formula; theory; remark; zero-frequency dielectric constant
germanium-selenium-sulfur glass (40 at.% Ge, 24 at.% Se and 36 at.% S); DFT (r2SCAN); a learned potential made the glass; 11.7
Si20.6Y7.7Mg7.3Ba4.9O48.8N10.7 glass; DFT (r2SCAN); a learned potential made the glass; 10.4
amorphous Ta20Te80 oxide; DFT (r2SCAN); a learned potential made the glass; 23.7
Hf20Al10.9Si2.1Ti2.1O64.9 glass; DFT (r2SCAN); a learned potential made the glass; 16.6
Al10.9P9.5B9.1Si5.6O64.9 glass; DFT (r2SCAN); a learned potential made the glass; 4.28
germanium-antimony-selenium glass (16 at.% Ge, 16 at.% Sb and 68 at.% Se); DFT (r2SCAN); a learned potential made the glass; 12.8
Hf18.9Ta11Si1.6O68.5 glass; DFT (r2SCAN); a learned potential made the glass; 19.4
Ti23.7Mg14.5O61.8 glass; DFT (r2SCAN); a learned potential made the glass; 22.1